DFT results

Q: What does RPBE//rev-vdW-DF2 give for CH3CH2O adsorbed on Ir(111) precovered with 1.9 hfac per nm² (1.61 nm² cell, hfac: hexafluoroacetylacetonate) (remark: the same calculation in rev-vdW-DF2 missed its lab check on clean surfaces)?
A: The formation energy E_f with respect to gaseous CH4, H2O and H2 is 3.00 eV.

Q: What does r2SCAN give for a near-interface V_Si at SiO2/relaxed Si0.5Ge0.5(001) (8.9 Å into the Si0.5Ge0.5 from interface 2, at a site bonded to 2 Ge + 2 Si, Fermi level at the VBM of Si0.5Ge0.5, against Si) (remark: one site in one model; not converged with the cell's size; not checked against measurements)?
A: The defect formation energy in charge state -1 is 3.69 eV.

Task: estimate the r2SCAN+rVV10//rev-vdW-DF2 result for CH3CHI adsorbed on Rh(111) precovered with 5.0 I per nm² (1.01 nm² cell) (remark: the same calculation in rev-vdW-DF2 missed its lab check on clean surfaces; the slab's lower magnetic state isn't used).
Answer: formation energy E_f with respect to gaseous CH4, HI and H2 1.33 eV

Task: estimate the RPBE//rev-vdW-DF2 result for NH2NH adsorbed on Mo(321) precovered with 6.3 Br per nm² (1.11 nm² cell) (remark: the same calculation in rev-vdW-DF2 missed its lab check on clean surfaces).
Answer: ΔE_f [NH3(g)/H2(g) reference] 1.31 eV and change in adsorption energy relative to the clean surface (positive = weaker binding) 0.78 eV

Task: estimate the rev-vdW-DF2 result for SiH3SiH2/NbSi2(10-12) (Si-terminated, Si precoverage 13.7 nm⁻²) (1.53 nm² cell) (remark: this method missed its lab check on clean surfaces; the layer has a lower arrangement that the search missed).
Answer: ΔE_f [SiH4(g)/H2(g) reference] -0.81 eV

Q: What does HSE06 give for the Si-for-C substitution in the near-interface region of the SiO2/4H-SiC(1-100) stack (5.6 Å into the 4H-SiC from interface 2, at a site bonded to 4 Si, Fermi level at the VBM of 4H-SiC, against Si and graphite) (remark: one site in one model; not checked against measurements)?
A: The defect formation energy in charge state +2 is 4.08 eV, the defect formation energy in charge state +1 is 3.89 eV and the defect formation energy in charge state 0 is 4.23 eV.

Q: What does r2SCAN+rVV10//rev-vdW-DF2 give for cyclo[CCHCH2CH2CHCHCHCH] adsorbed on Al/Cu-terminated θ-CuAl2(101) (remark: the same calculation in rev-vdW-DF2 missed its lab check)?
A: The ΔE_f [CH4(g)/H2(g) reference] is 9.40 eV.

Task: estimate the r2SCAN result for a Ga vacancy near the interface of pseudomorphic Al0.25Ga0.75N on GaN(0001) (3.5 Å into the Al0.25Ga0.75N from interface 2, the N face, (000-1), of GaN against Al0.25Ga0.75N, at a site bonded to 4 N, Fermi level at the VBM of GaN, against α-Ga) (remark: one site in one model; not checked against measurements).
Answer: defect formation energy in charge state 0 7.45 eV, defect formation energy in charge state -1 8.33 eV, defect formation energy in charge state -2 9.58 eV and defect formation energy in charge state -3 11.21 eV

Q: What does HISS give for interstitial H near the interface of SiO2 on relaxed Si0.75Ge0.25(001) (5.8 Å into the amorphous SiO2 from interface 2, bonded to 1 O at charge +1, bonded to 1 Si at charge -1, Fermi level at the VBM of Si0.75Ge0.25, against H2 molecules) (remark: one site in one model; not checked against measurements)?
A: The defect formation energy in charge state 0 is 2.39 eV.

Q: What does RPBE//rev-vdW-DF2 give for NiCl on Al-terminated NiAl(100) (remark: the same calculation in rev-vdW-DF2 missed its lab check)?
A: The ΔE_f (vs. Ni(s), HCl(g), H2(g)) is -2.01 eV.